Crystal  Space group  Method  Calculated E_gap [eV]
TlCuMn2Te3  Amm2  r2SCAN+rVV10  0.65